DFT results

| Formula | Case | Method | Closest H···Ru contact, H of the molecule to Ru of the surface [Å] | Elevation of the precursor's Ru above the highest non-hydrogen atom of the undisturbed layer [Å] | sum of the Bader net atomic charges over the adsorbed molecule [e] |
|---|---|---|---|---|---|
| clean ruthenium (0001) surface | bis(ethylcyclopentadienyl)ruthenium adsorbed on a full inhibitor layer of benzaldehyde (bound by benzaldehyde → C7H5O* + ½ H2; 2.5 per nm²), less one molecule per cell,, 1.57 nm² cell | r2SCAN+rVV10 | 2.86 | 2.9 | -0.02 |